Relaxed structures from a DFT study of the etch step (*Ge)SiI3 → *GeI + SiI2(g) (SiI2 leaving) on Ge(111), with one H on each top Ge atom

They can include metastable forms, forms that only their symmetry keeps from distorting, and reference structures, such as a clean host or a free molecule. Many lattices were held, and may come from another functional. Learned potentials proposed many of the starting structures, and made any amorphous part.

A slab (54 Ge, 17 H, 3 I and 1 Si atoms), relaxed in r2SCAN+rVV10 with the first 27 atoms held:
75
Lattice="11.9997 0 0 -5.9999 10.3921 0 0 0 27.5" pbc="T T F"
H 0 0 6
H 4 0 6
H 8 0 6
H -2 3.464 6
H 2 3.464 6
H 6 3.464 6
H -4 6.928 6
H 0 6.928 6
H 4 6.928 6
Ge 0 0 7.541
Ge 4 0 7.541
Ge 8 0 7.541
Ge -2 3.464 7.541
Ge 2 3.464 7.541
Ge 6 3.464 7.541
Ge -4 6.928 7.541
Ge 0 6.928 7.541
Ge 4 6.928 7.541
Ge 0 2.309 8.358
Ge 4 2.309 8.358
Ge 8 2.309 8.358
Ge -2 5.773 8.358
Ge 2 5.773 8.358
Ge 6 5.773 8.358
Ge -4 9.237 8.358
Ge 0 9.237 8.358
Ge 4 9.237 8.358
Ge -0.008 2.31 10.783
Ge 3.992 2.318 10.795
Ge 7.992 2.304 10.786
Ge -2.008 5.771 10.785
Ge 2.001 5.776 10.806
Ge 5.991 5.771 10.807
Ge -4.018 9.231 10.795
Ge 0 9.231 10.797
Ge 3.997 9.225 10.806
Ge 1.994 1.151 11.587
Ge 5.989 1.152 11.592
Ge 9.995 1.15 11.591
Ge -0.007 4.617 11.592
Ge 7.997 4.611 11.599
Ge -2.009 8.082 11.587
Ge 3.996 4.624 11.658
Ge 2.002 8.076 11.658
Ge 5.99 8.073 11.658
Ge 1.997 1.15 14.018
Ge 5.988 1.153 14.024
Ge 9.993 1.153 14.023
Ge -0.014 4.606 14.023
Ge 8.007 4.609 14.03
Ge -2.002 8.085 14.017
Ge 4 4.608 14.135
Ge 1.983 8.078 14.132
Ge 6.007 8.083 14.132
Ge -0.004 0.032 14.831
Ge 7.991 0.029 14.83
Ge 1.966 3.443 14.833
Ge 6.031 3.444 14.841
Ge 9.997 3.451 14.827
Ge -3.966 6.904 14.837
Ge -0.038 6.899 14.832
Ge -2.006 10.388 14.816
Ge 3.998 6.926 14.957
H 0.003 0.136 16.372
H 7.996 0.134 16.371
H 1.88 3.384 16.373
H 6.125 3.387 16.382
H 10.003 3.45 16.376
H -0.138 6.842 16.373
H -3.877 6.853 16.379
H -2.004 10.385 16.366
Si 3.988 6.935 17.399
I 2 8.044 18.338
I 4.009 4.668 18.364
I 5.93 8.105 18.361

A slab (54 Ge, 17 H, 3 I and 1 Si atoms), relaxed in r2SCAN+rVV10 with the first 27 atoms held:
75
Lattice="11.9997 0 0 -5.9999 10.3921 0 0 0 27.5" pbc="T T F"
H 0 0 6
H 4 0 6
H 8 0 6
H -2 3.464 6
H 2 3.464 6
H 6 3.464 6
H -4 6.928 6
H 0 6.928 6
H 4 6.928 6
Ge 0 0 7.541
Ge 4 0 7.541
Ge 8 0 7.541
Ge -2 3.464 7.541
Ge 2 3.464 7.541
Ge 6 3.464 7.541
Ge -4 6.928 7.541
Ge 0 6.928 7.541
Ge 4 6.928 7.541
Ge 0 2.309 8.358
Ge 4 2.309 8.358
Ge 8 2.309 8.358
Ge -2 5.773 8.358
Ge 2 5.773 8.358
Ge 6 5.773 8.358
Ge -4 9.237 8.358
Ge 0 9.237 8.358
Ge 4 9.237 8.358
Ge -0.002 2.319 10.798
Ge 4.005 2.309 10.795
Ge 8.002 2.312 10.796
Ge -1.993 5.775 10.798
Ge 1.997 5.772 10.804
Ge 6.004 5.772 10.796
Ge -3.996 9.244 10.779
Ge 0.002 9.243 10.794
Ge 3.998 9.242 10.797
Ge 2 1.154 11.595
Ge 6.005 1.157 11.622
Ge 10.002 1.158 11.619
Ge 0.002 4.622 11.649
Ge 4.002 4.62 11.619
Ge 8.006 4.621 11.616
Ge -2.001 8.089 11.595
Ge 2.002 8.082 11.624
Ge 6.008 8.088 11.591
Ge 2.003 1.143 14.027
Ge -2.005 8.096 14.028
Ge 6.038 8.105 14.028
Ge 5.997 1.155 14.066
Ge 9.999 1.159 14.063
Ge 0.008 4.621 14.104
Ge 4.001 4.578 14.075
Ge 8.007 4.621 14.059
Ge 1.961 8.104 14.08
Ge 4.014 6.936 14.718
Ge 0.005 0.009 14.844
Ge -3.985 6.929 14.839
Ge -2.004 10.391 14.844
Ge 8.002 0.014 14.87
Ge 2 3.427 14.862
Ge -1.999 3.464 14.865
Ge 6.019 3.462 14.864
Ge -0.032 6.94 14.86
H 8.001 0.009 16.416
H 2.055 3.315 16.401
H 6.014 3.46 16.411
H 9.981 3.452 16.413
H -3.982 6.95 16.386
H -0.108 7.041 16.4
H -5.969 10.386 16.391
H -2.016 10.381 16.392
I 4.278 7.093 17.325
Si 1.802 5.682 17.911
I 0.817 7.441 19.436
I 2.803 3.998 19.506

A slab (54 Ge, 17 H, 3 I and 1 Si atoms), relaxed in r2SCAN+rVV10 with the first 27 atoms held:
75
Lattice="11.9997 0 0 -5.9999 10.3921 0 0 0 27.5" pbc="T T F"
H 0 0 6
H 4 0 6
H 8 0 6
H -2 3.464 6
H 2 3.464 6
H 6 3.464 6
H -4 6.928 6
H 0 6.928 6
H 4 6.928 6
Ge 0 0 7.541
Ge 4 0 7.541
Ge 8 0 7.541
Ge -2 3.464 7.541
Ge 2 3.464 7.541
Ge 6 3.464 7.541
Ge -4 6.928 7.541
Ge 0 6.928 7.541
Ge 4 6.928 7.541
Ge 0 2.309 8.358
Ge 4 2.309 8.358
Ge 8 2.309 8.358
Ge -2 5.773 8.358
Ge 2 5.773 8.358
Ge 6 5.773 8.358
Ge -4 9.237 8.358
Ge 0 9.237 8.358
Ge 4 9.237 8.358
Ge 0.001 2.311 10.798
Ge 4.003 2.305 10.796
Ge 8.001 2.307 10.797
Ge -1.994 5.765 10.799
Ge 1.993 5.764 10.803
Ge 6 5.765 10.797
Ge -3.993 9.235 10.778
Ge -0.004 9.24 10.794
Ge 3.996 9.24 10.795
Ge 2.002 1.145 11.594
Ge 6.004 1.153 11.622
Ge 10.003 1.155 11.62
Ge 3.999 4.615 11.626
Ge 8.004 4.615 11.619
Ge -2.001 8.078 11.6
Ge 1.998 8.078 11.61
Ge 6.005 8.083 11.584
Ge 0.001 4.613 11.651
Ge 2.002 1.133 14.023
Ge -2.008 8.084 14.036
Ge 6.033 8.1 14.024
Ge 5.994 1.149 14.066
Ge 9.998 1.15 14.064
Ge 0.001 4.613 14.107
Ge 3.995 4.57 14.085
Ge 7.998 4.615 14.063
Ge 1.956 8.099 14.063
Ge 4.006 6.934 14.713
Ge 0.005 0.003 14.843
Ge -3.994 6.924 14.845
Ge -2.006 10.383 14.845
Ge 7.999 0.006 14.864
Ge 1.991 3.415 14.86
Ge 6.012 3.452 14.871
Ge 9.993 3.456 14.862
Ge -0.029 6.933 14.863
H 2.046 3.29 16.398
H 6.011 3.449 16.418
H 9.981 3.446 16.411
H -3.997 6.946 16.392
H -0.087 7.037 16.403
H -5.964 10.382 16.39
H -2.021 10.38 16.392
H 1.997 10.386 16.411
I 4.219 7.144 17.322
Si 1.807 5.608 17.925
I 2.913 3.881 19.405
I 0.816 7.245 19.57

A slab (54 Ge, 17 H, 3 I and 1 Si atoms), relaxed in r2SCAN+rVV10 with the first 27 atoms held:
75
Lattice="11.9997 0 0 -5.9999 10.3921 0 0 0 27.5" pbc="T T F"
H 0 0 6
H 4 0 6
H 8 0 6
H -2 3.464 6
H 2 3.464 6
H 6 3.464 6
H -4 6.928 6
H 0 6.928 6
H 4 6.928 6
Ge 0 0 7.541
Ge 4 0 7.541
Ge 8 0 7.541
Ge -2 3.464 7.541
Ge 2 3.464 7.541
Ge 6 3.464 7.541
Ge -4 6.928 7.541
Ge 0 6.928 7.541
Ge 4 6.928 7.541
Ge 0 2.309 8.358
Ge 4 2.309 8.358
Ge 8 2.309 8.358
Ge -2 5.773 8.358
Ge 2 5.773 8.358
Ge 6 5.773 8.358
Ge -4 9.237 8.358
Ge 0 9.237 8.358
Ge 4 9.237 8.358
Ge 0.006 2.309 10.8
Ge 4.009 2.309 10.79
Ge 8.015 2.314 10.807
Ge -2 5.776 10.799
Ge 2.01 5.779 10.789
Ge 6.01 5.772 10.796
Ge -3.987 9.242 10.789
Ge 0.008 9.243 10.79
Ge 4.006 9.246 10.798
Ge 2.012 1.158 11.61
Ge 6.012 1.158 11.607
Ge 0.01 4.624 11.599
Ge 4.007 4.62 11.605
Ge 8.007 4.62 11.647
Ge -1.988 8.086 11.609
Ge 2.008 8.085 11.61
Ge 6.012 8.085 11.593
Ge 10.012 1.157 11.651
Ge 2.007 1.156 14.05
Ge 6.004 1.158 14.045
Ge 0.023 4.632 14.041
Ge -1.996 8.088 14.05
Ge 6.024 8.093 14.031
Ge 10.006 1.114 14.117
Ge 3.998 4.6 14.051
Ge 7.97 4.64 14.11
Ge 1.984 8.088 14.057
Ge 4.009 0.003 14.838
Ge -1.992 3.466 14.765
Ge 4.012 6.931 14.779
Ge 5.983 3.449 14.872
Ge 1.999 3.458 14.856
Ge -0.006 6.927 14.858
Ge -3.992 6.956 14.867
Ge -5.965 10.376 14.868
Ge 1.977 10.382 14.873
H 4.012 0.002 16.387
H 5.943 3.416 16.414
H 1.992 3.458 16.403
H -1.829 3.574 16.399
H -0.008 6.914 16.405
H -3.995 7.011 16.409
H -5.911 10.335 16.409
H 1.931 10.359 16.415
I 4.073 6.952 17.34
Si -1.643 3.686 18.191
I 10.033 1.215 18.575
I 8.047 4.617 18.586
